At the PBEsol ΔSCF on r²SCAN+rVV10 geometries level, a surface Ti atom (bonded to 5 N, and to N of the adsorbate; 0.2 Å above the adsorbate-free surface's top heavy atom) beside the adsorbed product of the step SiH2(NHtBu)2 → SiH2(NHtBu)* + NHtBu* on bare TiN(100) (coverage 0.86 per nm²) (remark: its lab check passed, but had no case like this; the program warned about the relaxation's electronic state; the product may have lower forms) shows a Ti 2p3/2 BE shift from the substrate signal of 0.43 eV.
According to HSE06 ΔSCF on r²SCAN+rVV10 geometries, a surface Ti atom (bonded to 5 O, and to O of the adsorbate; 0.7 Å below the adsorbate-free surface's top heavy atom; one of 3 alike) beside the adsorbed product of the step Ti(OiPr)4 → Ti(OiPr)3* + OiPr* on bare TiO2 anatase (101) surface (0.86 nm⁻² coverage) (remark: its lab check passed, but had no case like this; the product may have lower forms; less sure for a transition metal in a compound) has a Ti 2p3/2 BE shift from the substrate signal of -0.07 eV.
At the PBEsol ΔSCF on r²SCAN+rVV10 geometries level, a surface Ti atom (bonded to 8 Si, and to N of the adsorbate; 0.1 Å above the adsorbate-free surface's top heavy atom) beside reacted ZrCp(NMe2)3 (split into C9H17N2Zr (on Si and Ti) and C2H6N (on Ti)) on clean (001) face of TiSi2 in the C54 structure (0.64 nm⁻² coverage) (remark: its lab check passed, but had no case like this; the thin slab distorts; the surface is metastable, as it has a lower form; other products may be lower) shows a Ti 2p3/2 BE shift from the substrate signal of 0.70 eV.